Calculated properties

| formula | case | method | remark | result |
|---|---|---|---|---|
| In_Si substitutional defect near the amorphous SiO₂–amorphous InGaZnO₄ interface, model 2 | layer: amorphous SiO₂, distance from interface 1: 5.7 Å, bonded atoms: 4 O | hybrid DFT (HSE06) | one site in one model | net spin polarization N↑ − N↓ in charge state +1 0.00 μ_B; shortest interatomic distance from the In atom to a bonded neighbour, O, charge state +1 1.943 Å; intrinsic atomic orbital (IAO) partial charge of In in charge state +1 1.44 e |
| near-interface V_C for SiO₂ on polar-face 4H-SiC (model 3) | 4H-SiC(0001̄) C face against SiO₂, interface 2, 3.2 Å into the 4H-SiC, 4 Si nearest neighbours | hybrid DFT (HSE06) | one site in one model; the carrier is trapped on other atoms nearby; involves a charge that breaks a bond of the interface's own | net spin polarization N↑ − N↓ in charge state -1 1 μ_B; shortest distance between Si atoms on opposite sides of the vacancy, charge state -1 2.57 Å; maximum Hirshfeld spin moment on a single atom (C), charge state -1 0.51 μ_B |